Computed values

compound  space group  system  method  theoretical band-gap energy [eV]  measured
Sr2AlNbO6  I4/m  +2.4% uniaxial strain along [110]  HSE06  4.46  -
Al4N3P  Pm  -  HSE06  1.43  -
Ti3Co  Immm  +3% shear strain between [100] and [001]  r2SCAN+rVV10  0.00  unstrained Ti3Co (phase not stated): band gap = 0 eV (a metal, no gap)
BaAgSn  P4/nmm  -  HSEsol  0.00  -
Hg4SSeTe2  I-42m  -1.2% uniaxial strain along [110]  HSE06  0.00  -
Ti2SSeTe2  Pm  -  HSE06+D3(BJ)  0.00  -
InGaAlP3  P3m1  +1% biaxial strain in the (0001) plane  DD-RSH-CAM  1.88  -
zinc indate  Imma  on the lattice of ZnGa2O4  HSE06  2.85  -